Ga5Al3TeSe7 (P3m1, #156), at 3 GPa; HSE06+D3; change in volume: -9.310 %